Simulation summary

## Sb2CrS6 [C2/m], sheet, 2 layers
r²SCAN+rVV10 results
cleavage energy Ecl: 0.31 J/m^2

## Hf3Rh4Ni [P4/mmm]
r2SCAN results
DOS near EF (about ±0.4 eV): 0.606 states/eV per atom

## ordered Hf0.5Zr0.5IrSb [P-42m]
LAK results
calculated bandgap: 0.00 eV

## Al3MoNbTi3 [P4mm], Ge-on-Al substitution (GeAl) (next to 4 Al, 4 Nb and 4 Ti), on 1 of 12 sublattice sites
SevenNet-l3i5 (machine-learned potential) results
remark: doubtful: it relaxed to a cell whose proportions differ from the given one's by over 8%
energy of substitution: -0.37 eV

## Si7Ge2Sn5 [P1], neutral antisite Si on the Sn sublattice (SiSn) (site 3 of 5), relative to the pure elements, supercell of 42 atoms
PBEsol results
ΔEf: 0.00 eV

## Cu5Sc [F-43m], Lu-on-Sc substitution (LuSc), on 1 of 4 sublattice sites
optPBE-vdW results
DOS near EF (about ±0.4 eV): 0.514 states/eV per atom

## Y4SbAsSe2 [P2/m], Ge-on-As substitution (GeAs), on 1 of 4 sublattice sites
r²SCAN+D3(BJ)-ATM+SOC results
remark: doubtful: it includes the strain energy of another functional's geometry
energy of substitution: 1.15 eV

## AlAuLu [P31m], neutral Lu vacancy (VLu), 27 atoms/cell
HSE06 results
DOS near EF (about ±0.4 eV): 0.425 states/eV per atom

## TiV5Mn4 [P4/mmm]
PET-OMat-S (machine-learned potential) results
remark: without LO-TO splitting
highest phonon wavenumber at q = 0 (without LO–TO splitting): 358 cm⁻¹

## RhKF6(11-20) surface [R-3], 7.5 Å thick film
HSE06 results
surface energy γ: 0.05 J/m^2

## AlAg2Ba [R-3m]
HSE06 results
calculated bandgap: 0.00 eV

## WTaS2Se2 [R3m], As-on-S substitution (AsS) (next to 3 W), 12.5% As doping
r²SCAN+D3(BJ) results
a: 3.330 angstrom
c-axis lattice parameter: 37.48 angstrom
average distance from the dopant site to its 3 nearest neighbors: 2.531 angstrom
change in average atomic volume: 0.579 %

## RuB2 (ruthenium diboride) [Pmmn], Y-on-Ru substitution (YRu), on 1 of 8 sublattice sites
r2SCAN results
a: 2.894 angstrom
cell parameter along the b axis: 4.672 angstrom
c-axis lattice parameter: 4.165 angstrom
average distance from the dopant site to its 8 nearest neighbors: 2.399 angstrom
change in average atomic volume: 4.722 %

## AgBS2 [R3c], K substituting for Ag, 1 in 6
mBEEF results
remark: doubtful: it includes the strain energy of another functional's geometry
energy of substitution: -2.39 eV

## Fe4Co3PtNi2 [P4mm]
WC results
DOS near EF (about ±0.2 eV): 0.854 states/eV per atom
spin polarisation of the electronic states near the Fermi level: -60.30 %
largest atomic spin magnetic moment: 2.769 Bohr magnetons

## Ge3BiGaTe6 [Cm], neutral Te vacancy (site 1 of 6), 33-atom cell
r²SCAN+rVV10 results
DOS near EF (about ±0.4 eV): 0.314 states/eV per atom

## ordered Mg0.4Cd0.6S0.8Se0.2 [Imm2], Te-on-S substitution (TeS) (site 2 of 4), on 1 of 20 sublattice sites
HSE06 results
a: 4.160 angstrom
cell parameter along the b axis: 4.167 angstrom
c-axis lattice parameter: 29.24 angstrom
average distance from the dopant site to its 4 nearest neighbors: 2.778 angstrom
change in average atomic volume: 1.322 %

## KHI2 [I4/mcm]
PET-OMat-S (machine-learned potential) results
atomic volume: 37.1 A^3/atom

## MnAl6 [Cmcm], Ni substituting for Mn, 1 in 4
MACE-MPA-0 (machine-learned potential) results
energy of substitution: 0.00 eV

## BiSrCs(100) surface [P4/nmm], 11.4 Å thick film
SCAN+rVV10 results
ionization potential: 2.96 eV

## iron metagermanate clinopyroxene(001) surface [C2/c], 10.0 Å thick film
HSE06 results
total magnetic moment per atom: 0.80 μB/atom

## MnMg2Se3(100) surface [Imm2], 8.4 Å thick film
LDA results
remark: not the ground state
total magnetic moment per atom: 0.83 μB/atom

## FeCaO2Cl [C2/m]
r2SCAN results
ΔEf: -2.32 eV atom⁻¹

## Ag2CaGeS2Se2 [C2]
HSE06 results
calculated bandgap: 1.24 eV

## NiPt3Co4(010) surface [Immm], 7.5 Å thick film
HSE06 results
remark: doubtful: the cells may be in different spin or electronic states, so their differences needn't come from the stated change
total magnetic moment per atom: 1.34 μB/atom

## NaCl-type radium oxide(110) surface, 10.0 Å thick film
HSE06 results
surface energy γ: 0.77 J/m^2

## Ni4Pd3Co2(110) surface [C2/m], 10.2 Å thick film
EAM (force field) results
surface energy γ: 1.97 J/m^2

## AlPd2S3 [Cm]
r2SCAN results
ΔEf: -0.69 eV atom⁻¹

## Ga6Ni5 [C2/m], neutral O at an interstitial site (O_i), 33 atoms/cell
HSE06 results
DOS near EF (about ±0.4 eV): 0.282 states/eV per atom

## LaPdGe2Si [I4mm], (100) surface, 11.1 Å film
r2SCAN results
surface energy γ: 0.94 J/m^2

## SnInCu2(100) surface [Pmmn], 6.1 Å thick film
HISS+SOC results
remark: doubtful: it includes the strain energy of another functional's geometry
surface energy γ: 0.89 J/m^2

## Ba2Cd [I4/mmm], (110) surface, 14.8 Å film
r²SCAN+SOC results
surface energy γ: 0.39 J/m^2